Computed values

Within r²SCAN+rVV10, polar orthorhombic (Pca21) Hf0.5Zr0.5O2 with Ca on 3.12% of the cation sites and compensating vacancies on 1.56% of the O sites (clamped to the polar phase's (001) plane at +2% biaxial strain, in its own lowest orientation, one quasi-random Zr16Hf15CaO63 cell) is found to have an average QTAIM atomic charge of Ca of 1.58 e, an average QTAIM atomic charge of Hf of 2.73 e, an average QTAIM atomic charge of Zr of 2.69 e and an average QTAIM atomic charge of O of -1.36 e. Within r²SCAN+rVV10, t-phase (P42/nmc) ZrO2 with Ca dopants on 3.12% of cation sites and both compensating (1.56%) and uncompensated (1.56%) vacancies on the O sublattice (zero external stress, random alloy modelled by one Zr31CaO62 SQS) is found to have an average QTAIM atomic charge of Ca of 1.58 e, an average QTAIM atomic charge of Zr of 2.66 e and an average QTAIM atomic charge of O of -1.35 e.